Simulation summary

* CaCrSb in P-62m: r2SCAN+rVV10 average volume per atom 24.1 Å³ per atom